Calculated properties

| crystal | symmetry | case | theory | remark | ²⁷Al Fermi contact coupling A_iso [MHz] | axial part b of the aluminum-27 hyperfine interaction (A∥ = A_iso + 2b) [MHz] |
|---|---|---|---|---|---|---|
| wurtzite AlN | P63mc | Cr on Al's site, charge -1, spin 2, about C3v symmetry, nucleus: Al with 4 N at 1.86 to 1.91 Å, 3.08 Å from the atom with the most spin, mean of 3 alike | r2SCAN on HSE06 geometries | the isotropic part lacks core polarization | 5.07 | 0.56 |